Compound & Space group & Method & Result \\
\hline
C14H34CuN4O18S2 & P-1 & r²SCAN+rVV10 & electrons per atom (filled shells, N 2p) 3.6; band centre from the valence band top (filled shells, N 2p) -6.95 eV; electrons per atom (filled shells, H 1s) 0.5; band centre from the valence band top (filled shells, H 1s) -7.41 eV; electrons per atom (filled shells, Cu 3d) 9.2; band centre from the valence band top (filled shells, Cu 3d) -2.02 eV \\
CrTi2Ge6 & C222 & DFT (r2SCAN) & electrons per atom (filled shells, Ge 4p) 2.7; band centre from the Fermi level (filled shells, Ge 4p) -3.96 eV \\
C10H12F2O2S & P21 & r²SCAN+rVV10 & electrons per atom (filled shells, S 3p) 2.8; band centre from the valence band top (filled shells, S 3p) -4.66 eV; electrons per atom (filled shells, F 2p) 5.2; band centre from the valence band top (filled shells, F 2p) -5.51 eV \\
Ag5AsO6 & C2/m & DFT (r2SCAN) & electrons per atom (filled shells, O 2p) 5.0; band centre from the Fermi level (filled shells, O 2p) -3.86 eV \\
RuYSi3 & I4mm & DFT (r2SCAN) & electrons per atom (filled shells, Y 4d) 2.1; band centre from the Fermi level (filled shells, Y 4d) -2.97 eV; electrons per atom (filled shells, Ru 4d) 7.7; band centre from the Fermi level (filled shells, Ru 4d) -2.96 eV; electrons per atom (filled shells, Si 3p) 2.7; band centre from the Fermi level (filled shells, Si 3p) -3.92 eV \\
C8H7IO & Cc & r²SCAN+rVV10 & electrons per atom (filled shells, C 2p) 2.8; band centre from the valence band top (filled shells, C 2p) -4.65 eV; electrons per atom (filled shells, H 1s) 0.7; band centre from the valence band top (filled shells, H 1s) -5.26 eV; electrons per atom (filled shells, O 2p) 4.6; band centre from the valence band top (filled shells, O 2p) -3.25 eV \\
SnNS & P21/c & r²SCAN+rVV10 & electrons per atom (filled shells, Sn 5s) 1.8; band centre from the valence band top (filled shells, Sn 5s) -5.40 eV; electrons per atom (filled shells, Sn 5p) 1.4; band centre from the valence band top (filled shells, Sn 5p) -2.82 eV; electrons per atom (filled shells, N 2p) 3.0; band centre from the valence band top (filled shells, N 2p) -7.23 eV \\
Au5Ag4 & I4/mmm & DFT (r2SCAN) & electrons per atom (filled shells, Ag 4d) 9.9; band centre from the Fermi level (filled shells, Ag 4d) -4.67 eV; electrons per atom (filled shells, Au 5d) 9.8; band centre from the Fermi level (filled shells, Au 5d) -4.29 eV \\
GaPtTi2 & P4/mmm & DFT (r2SCAN) & electrons per atom (filled shells, Ga 4p) 2.5; band centre from the Fermi level (filled shells, Ga 4p) -3.26 eV \\
AgNaC2 & P4/mmm & DFT (r2SCAN) & electrons per atom (filled shells, Ag 4d) 9.7; band centre from the valence band top (filled shells, Ag 4d) -3.42 eV; electrons per atom (filled shells, C 2p) 3.3; band centre from the valence band top (filled shells, C 2p) -3.01 eV \\
In2PtRh3La2 & P3m1 & DFT (r2SCAN) & electrons per atom (filled shells, La 5d) 2.0; band centre from the Fermi level (filled shells, La 5d) -2.46 eV; electrons per atom (filled shells, La 4f) 0.2; band centre from the Fermi level (filled shells, La 4f) -1.76 eV; electrons per atom (filled shells, Rh 4d) 8.5; band centre from the Fermi level (filled shells, Rh 4d) -1.87 eV \\
In3Co2La9 & P-3m1 & DFT (r2SCAN) & electrons per atom (filled shells, In 5s) 1.3; band centre from the Fermi level (filled shells, In 5s) -4.93 eV; electrons per atom (filled shells, In 5p) 2.4; band centre from the Fermi level (filled shells, In 5p) -0.93 eV \\